DFT results

| formula | system | theory | remark | distance from Sr to its nearest atom [Å] |
|---|---|---|---|---|
| an extra Sr atom in hydrogenated amorphous silicon carbonitride (SiCN:H) with 39% H | charge 0, mean over cells' lowest sites | r2SCAN | this method missed its lab check; the glass is a bond-switching model | 2.45 |
| amorphous SiO2 with one added Sr atom | charge state +1, averaged over the lowest-energy site in each cell | r2SCAN | this method missed its lab check; a learned potential made the glass; charge or spin leaves the guest in some cells | 2.43 |
| interstitial Sr atom in organosilicate glass (SiCOH) with CH3:Si = 1:1 | charge state 0, averaged over the lowest-energy site in each cell | r2SCAN | this method missed its lab check; the glass is a bond-switching model | 2.30 |